First-principles data

ωB97M-V//ωB97X-D3(BJ) predicts that the gas-phase oxidative-addition reaction [Rh(acac)(CO)] + HCl → [RhH(acac)Cl(CO)] (acac: acetylacetonate) (remark: this method missed its lab check on transition metals' reaction enthalpies) has a ΔH_r(T = 298 K) of -116.7 kJ mol⁻¹, a ΔG_rxn (100 °C, 1 bar) of -62.7 kJ mol⁻¹, a ΔG_rxn (200 °C, 1 bar) of -47.9 kJ mol⁻¹, a ΔG_rxn (300 °C, 1 bar) of -33.3 kJ mol⁻¹ and a ΔG_rxn (400 °C, 1 bar) of -18.7 kJ mol⁻¹.

harmonic transition-state theory on r2SCAN+rVV10//rev-vdW-DF2 gives CHNH2* decomposition to CHNH* + H* over Mo/N-terminated β-Mo2N(001) (remark: the same calculation in rev-vdW-DF2 missed its lab check on barriers) a log10(k_f/s⁻¹) at 200 °C of 5.9, a log10(k_f/s⁻¹) at 300 °C of 7.1, a log10(k_f/s⁻¹) at 400 °C of 8.0 and a lg(k_rev/s⁻¹) at 300 °C, site-normalised, unit coverages of 0.1.

DFT (r2SCAN) predicts that a Zn atom (bonded to 4 O; 3.49 Å from the defect) at interstitial H (charge -1; as a hydroxyl; nearest metals Ga at 2.2 Å, In at 2.5 Å, Zn at 2.6 Å, Ga at 2.7 Å and Ga at 2.8 Å) in a-InGaZnO4 (cooling rate 3 K/ps) (remark: such values missed their lab check; a learned potential made the glass; it may ionize in a larger cell; metals trap two of the electrons, and in HSE06 such forms are almost never as stable as charge +1; includes a lasting rearrangement of the glass; the sign means little, as η is near 1) has a zinc-67 quadrupolar coupling C_Q of 30.6 MHz and an electric-field-gradient (EFG) asymmetry η of 0.91.

binary-encounter-Bethe (BEB) theory on Hartree-Fock orbitals with an ωB97M-V threshold predicts that gaseous cod (name: 1,5-cyclooctadiene) (remark: not checked against measurements) has an electron energy at the peak of the ionisation cross section of 74 eV.

r2SCAN with HSE06 band edges gives Nb on C's site in 4H-SiC (P63mc) (on the 2a site with 4 Si neighbours at a mean 1.89 Å) (remark: such peaks were too low in GaN) a peak emission energy E_em for electron capture at charge +2 (if radiative) of 1.45 eV.

hybrid DFT (HSE06) predicts that O-deficient site (V_O) with 2 F added, close to the a-Al2O3/a-InGaZn4O7 interface (distance from interface 1 into the amorphous Al2O3: 0.1 Å) (remark: one site in one model; a nearby site is lower; a lower state of another sort isn't counted; a lower structure may be missing; not checked against measurements) has a defect passivation energy, F2 molecule reference, mid-gap Fermi level of amorphous InGaZn4O7 (negative = energy released) of -6.21 eV and a passivation reaction energy (negative if exothermic) from 2 HF, releasing H2, Fermi level at mid-gap of amorphous InGaZn4O7 of -0.40 eV.

scalar-relativistic r2SCAN gives an isolated pair of neutral Cu and Ag atoms (lowest electronic state found, spin-unrestricted) an expectation value of the S² operator with the atoms 2.2 Å apart of 0.00.

ωB97M-V/SMD//B3LYP-D4 gives the hydrolysis of the B–F bond in [BF3–F]⁻ by H2O in aqueous solution (+3 explicit H2O, pure H2O, direct, no adduct) (remark: this method missed its lab check) an electronic energy of the reactant complex relative to the isolated reactants of -25.5 kJ mol⁻¹, an electronic energy of the transition state relative to the separated reactants (B-O forms and B-F breaks) of 114.0 kJ/mol and an electronic energy change from the isolated reactants to the product complex of 1.0 kJ mol⁻¹.

transition-state theory on HSE06-D3(BJ)//r2SCAN+rVV10 with a ωB97M-V cluster correction predicts that the reaction SiH4(g) → SiH3* + H* (dissociative adsorption; SiH3 goes to the Ge atom and H to the Si atom) at two bonded surface atoms (bare Si and bare Ge) on otherwise H-covered Si(110) (1.25 nm² cell) (remark: r2SCAN+rVV10 missed its lab check on barriers) has a log10 k_ads→TS (k in s⁻¹) at 800 °C of 9.2 and a log10 k_ads→TS (k in s⁻¹) at 1000 °C of 9.6.

DFT (r2SCAN) gives InP (F-43m) (in uniaxial strain normal to (110), lateral lattice held) (remark: not checked against measurements) a σ_ideal (uniaxial strain, first true-stress peak) of 13.6 GPa, an engineering strain at the peak of the tensile stress–strain curve of 24 % and a ratio of theoretical strength to longitudinal modulus of 0.112.

DFT (r2SCAN) gives an O atom (bonded to 4 In; 3.47 Å from the defect) at an O vacancy holding one H (charge +1; as H on metal; the missing O was bonded to 2 In and 1 Ga; nearest metals In at 1.9 Å, In at 2.1 Å, Ga at 2.6 Å, Ga at 3.1 Å and Ga at 3.3 Å) in amorphous In-Ga oxide (In:Ga = 2:1) (remark: such values missed their lab check; a learned potential made the glass) a C_Q (e²qQ/h) of ¹⁷O of 1.63 MHz and an electric-field-gradient (EFG) asymmetry η of 0.79.

ωB97M-V//ωB97X-D3(BJ) gives CH3CF2⁻(g) → CF2(g) + CH3⁻(g) (parent molecule: 1,1-difluoroethyl radical) (remark: not checked against measurements) an energy of dissociation at 0 K of 3.19 eV.

harmonic transition-state theory on RPBE//rev-vdW-DF2 predicts that the reaction of adsorbed cyclo[C(CHCH3)CHCHCHCHCH] with adsorbed O to adsorbed cyclo[C(CHCH2)CHCHCHCHCH] and OH on Ru(10-11) has a log10 of the forward rate constant in s⁻¹ at 200 °C, per site at unit coverages of -1.2, a log10 of the forward rate constant in s⁻¹ at 300 °C, per site at unit coverages of 1.2, a log10 of the forward rate constant in s⁻¹ at 400 °C, per site at unit coverages of 3.0 and a lg(k_rev/s⁻¹) at 300 °C, site-normalised, unit coverages of 3.5.

DFT (r2SCAN) predicts that an O atom (bonded to 1 In and 3 Zn; 3.15 Å from the defect) at an O vacancy holding one H (charge -1; as H on metal; the missing O was bonded to 4 Zn; nearest metals Zn at 1.9 Å, Zn at 2.1 Å, Zn at 2.1 Å, Zn at 2.8 Å and Zn at 3.0 Å) in amorphous indium gallium zinc oxide with an atomic ratio of In:Ga:Zn = 1:1:4 (remark: not checked against measurements; a learned potential made the glass; it may ionize in a larger cell; metals trap two of the electrons, and in HSE06 such forms are almost never as stable as charge +1; without the cell's charged background, about 0.2 eV higher per unit of positive charge; with the core hole its sign may differ) has an O 1s binding energy shift in the initial-state approximation, relative to the O mean in the pristine film of -0.17 eV and an O 1s binding energy shift without final-state effects, relative to the same atom in the absence of the defect of -0.08 eV.

DFT (r2SCAN) predicts that SiGe (F-43m) with a substitutional aluminum concentration of 1.5×10²¹ cm⁻³ (6.25% of the silicon sublattice) (long-range-ordered alloy, regularly spaced neutral dopants, constrained to the pristine r2SCAN cell, no SO coupling) (remark: not checked against measurements) has a free holes per dopant of 1.

transition-state theory with Eckart tunneling on PBE0-D3(BJ)//ωB97X-D3(BJ) gives the gas-phase reaction HfCp2Cl2 + SiH3OSiOSiH3 → Hf(SiCl(OSiH3)2)Cp2Cl (second reactant: a molecular model of a twofold Si, which is a silylene; surface modeled: silica) (remark: not checked against measurements; overstated, as the saddle lies below the reactants) a log10 k at 100 °C (high-pressure limit, k in cm³ molecule⁻¹ s⁻¹) of -12.5, a log10 k at 200 °C (high-pressure limit, k in cm³ molecule⁻¹ s⁻¹) of -13.4, a log10 k at 300 °C (high-pressure limit, k in cm³ molecule⁻¹ s⁻¹) of -13.9 and a log10 k at 400 °C (high-pressure limit, k in cm³ molecule⁻¹ s⁻¹) of -14.2.

r2SCAN on r2SCAN+rVV10 geometries gives a surface In atom (bonded to 5 O, and to N of the adsorbate; 1.0 Å below the adsorbate-free surface's top heavy atom) beside the adsorbed product of the step O-H* + Hf(NEtMe)4 → O-Hf(NEtMe)3* + HNEtMe on bixbyite-phase In2O3(111) after hydroxylation, with 3.4 OH/nm² in bridging positions (at a coverage of 0.56/nm²) (remark: the product may have lower forms) an initial-state Bader charge of In (no core hole) of 1.89 e and a Bader charge of In with the core hole (hole charge included) of 2.29 e.

rev-vdW-DF2 on r2SCAN+rVV10 geometries gives one H2O molecule in amorphous-phase Zr2Al2O7 (lowest-energy site in one cell, centered 2.37 Å from the nearest atom of the pristine glass, shortest contact H–O 1.56 Å) (remark: not checked against measurements; a learned potential made the glass; for the intact gas, which may also react with the glass) a solution energy (relative to the free gas, negative if bound) of -0.48 eV.

r2SCAN molecular dynamics gives one impact of a neutral 25 eV He atom on Si(100)-(2×1), with one H on each dimer atom (incident along the normal, on a line that passes 1.92 Å from Si 1.2 Å below the top and 0.14 Å from Si 2.5 Å below the top, slab at 0 K, depths below the host's highest atom, negative above it) (remark: the pseudopotentials make the closest collision's repulsion too low; one trajectory, not a mean) a projectile depth position (t = 12.1 fs) of 1.56 Å, a projectile depth position (t = 13.1 fs) of 1.69 Å, a projectile depth position (t = 18.8 fs) of 0.74 Å, a projectile depth position (t = 23.6 fs) of -0.40 Å, a projectile depth position (t = 30.8 fs) of -2.10 Å and a projectile depth position (t = 35.6 fs) of -3.24 Å.

r2SCAN+rVV10 on rescaled rev-vdW-DF2 geometries predicts that one Pt dopant at a first-layer Mo lattice site of the Mo(111) slab (remark: the same calculation in rev-vdW-DF2 missed its lab check on pure metals) has a ΔE_sub (Pt from Pt(s), Mo to Mo(s)) of -0.98 eV and a ΔE_seg (this site minus the equivalent site at 5.2 Å depth) of -1.52 eV.

PBEsol + Boltzmann transport predicts that CrB-type NbB (Cmcm) (remark: the same calculation in r2SCAN missed its lab check) has an electron mean free path λ along a at 295 K, from the ρλ product and the phonon-limited resistivity of 16.2 nm, an electron mean free path λ along b at 295 K, from the ρλ product and the phonon-limited resistivity of 15.7 nm, a λ_c at 295 K, electron mean free path from (ρλ)_c/ρ_ph,c of 16.3 nm, a current-weighted electron MFP along a at 295 K of 17.8 nm, a b-axis electron mean free path at 295 K (current-weighted average) of 17.1 nm and a current-weighted electron mean free path along the c axis at 295 K of 17.6 nm.

ωB97M-V//r2SCAN+rVV10 predicts that the vacancy left by removing a top Cu atom (originally bonded to 3 Cl) and 1 Cl on (110) facet of CuCl (surface unit cell of 1.60 nm²) (remark: not checked against measurements; the whole slab distorted, so it may not be the real surface) has a change in energy once the other metal atoms can change sites of -0.16 eV.

r2SCAN with HSE06 band edges gives a Mo dopant on an Y site (MoY) in rhombohedral YOF (R-3m) (optimal growth conditions for doping, Mo at -0.47 eV and Y at -5.5 eV on a chemical-potential scale where the pure elements are 0) (remark: not checked against measurements) an E_f(q = +3, E_F = E_VBM) of -6.60 eV, an E_f(q = +2, E_F = E_VBM) of -4.56 eV, an E_f(q = +1, E_F = E_VBM) of -1.88 eV, an E_f(q = 0, E_F = E_VBM) of 2.57 eV, an E_f(q = -1, E_F = E_VBM) of 7.50 eV and an E_f(q = -2, E_F = E_VBM) of 12.91 eV.

optB88-vdW//r2SCAN+rVV10 predicts that the reaction O-H* + Hf(NMe2)4 → O-Hf(NMe2)3* + HNMe2 (Hf(NMe2)4 = tetrakis(dimethylamido)hafnium) at a full inhibitor layer of (dimethylamino)trimethylsilane (bound by SiMe3(NMe2) + H* → SiC3H9* + C2H7N; 2.7 per nm²) on native oxide of molybdenum, modeled as amorphous MoO3 with 4.1 OH per nm² (1.46 nm² surface unit cell) (remark: not checked against measurements; a surface atom is drawn up, over an unknown barrier; from a constrained structure, not a true saddle; may be too low, as electrons probably enter the slab's coarsely sampled conduction band; one patch of a glass that a learned potential made; the top may be a constrained point on the way into the layer) has a saddle-point energy relative to the isolated reactants of -0.28 eV.

transition-state theory on optB88-vdW//r2SCAN+rVV10 predicts that tricarbonyl(trimethylenemethane)ruthenium adsorbed on a full inhibitor layer of ethanol (bound by EtOH → C2H5O* + ½ H2; 6.7 per nm²), less one molecule per cell, on TiN (100), bare (A = 1.78 nm², P = 10 Pa) (remark: not checked against measurements; with estimated vibrations) has a log10 θ_eq of the intact molecule at 250 °C, neglecting reactions of -7.2.

TASK predicts that interstitial C near the interface of SiO2 on the polar faces of 4H-SiC (1.0 Å into the amorphous SiO2 from interface 1, the Si face, (0001), of 4H-SiC against SiO2, bonded to 1 H + 1 O + 1 Si at charge +2, bonded to 1 O + 3 Si at charge -2) (remark: one site in one model; shallow levels aren't counted; the defect moves or rebonds away from this site) has an energetically favored charge state across the whole 4H-SiC bandgap of 0.00 e.

rev-vdW-DF2//r2SCAN+rVV10 predicts that AlN(10-10), with one F on each top Al and one H on each top N, after adsorbing 2.2 HF per nm² (surface unit cell of 0.93 nm²) (remark: a rebuilt layer, which a real surface needn't reach) has an E_vac(modified) − E_vac(unmodified), each relative to the potential deep in the slab of -1.36 eV.

RPBE//r2SCAN+rVV10 predicts that the reaction AcOH → OAc* + H* (by O-H scission; AcOH = acetic acid) on bare W(110) (1.13 nm² cell) (remark: r2SCAN+rVV10 missed its lab check on barriers) has a saddle-point energy relative to the isolated reactants of -0.24 eV.

r2SCAN+rVV10 predicts that NH3 adsorbed on fluorinated hexagonal La2O3(0001), with 15.0 F per nm² (molecular adsorption, coverage 0.83 nm⁻²) (remark: one of several forms of this termination; the surface is metastable, as it has a lower form) has a shortest bond length between an N atom of the adsorbate and an La atom of the surface of 2.67 Å and a maximum change in N–H bond length upon adsorption of 0.001 Å.

r2SCAN+rVV10 gives the band of the twist of NH2 bonded to Hf and Si (one mode per cell) at the reacting site after the step N-H* + Hf(NEtMe)4 → N-Hf(NEtMe)3* + HNEtMe on β-Si3N4(0001) with 6.0 NH2 and 6.0 NH per nm² (1.5 nm² cell) (remark: the product may have lower forms) a share of the assigned vibration in the band of 49 %.

DFT (LDA) gives Pca2₁ Hf0.5Zr0.5O2 with 18.8% Ce on the cation sites (zero stress, single Hf13Zr13Ce6O64 SQS, single domain, axis 1 ∥ long axis, axis 3 ∥ P (fluorite reference)) (remark: not checked against measurements) a piezo coefficient d33 of -3.0 pm/V, a piezo coefficient d31 of 1.0 pm/V, a piezo coefficient d32 of -2.0 pm/V, a piezo coefficient d15 of 0.2 pm/V, a piezo coefficient d24 of 10.0 pm/V and a film piezoelectric modulus d33,f under substrate clamping, along c of -3.50 pm/V.

LAK on r2SCAN geometries predicts that GaN (P63mc) with Be on 1.39% of the Ga sites (6.1×10²⁰ cm⁻³) (periodic array of neutral dopants, at the undoped r2SCAN lattice, no spin-orbit coupling) (remark: the same calculation in HSE06 missed its lab check) has a calculated dopant-induced band-gap change ΔE_g between host-derived band edges of -0.013 eV.